1. MnCrV4O12 (space group P1): PBEsol+U (remark: without LO-TO splitting) top zone-centre optical mode 936 cm-1
2. stannite Ag2CdSnS4: r2SCAN+rVV10 rms thermal displacement of Ag atoms parallel to c at 298 K 0.201 Å, r.m.s. amplitude of thermal vibration of Ag transverse to the c-axis at T = 298 K 0.225 Å, rms thermal displacement of Cd atoms parallel to c at 298 K 0.170 Å, r.m.s. amplitude of thermal vibration of Cd transverse to the c-axis at T = 298 K 0.144 Å, rms thermal displacement of Sn atoms parallel to c at 298 K 0.120 Å, r.m.s. amplitude of thermal vibration of Sn transverse to the c-axis at T = 298 K 0.116 Å
3. Ag2MnAlSe4 (space group I-4), at 300 K: r2SCAN+rVV10 phonon frequency at which cumulative κ_lat reaches 50% of the total 21 cm-1, phonon frequency at which cumulative κ_lat reaches 90% of the total 84 cm-1
4. PdP2 (space group Pa-3), at 300 K: DFT (r2SCAN) phonon frequency at which cumulative κ_lat reaches 50% of the total 95 cm-1, phonon frequency at which cumulative κ_lat reaches 90% of the total 163 cm-1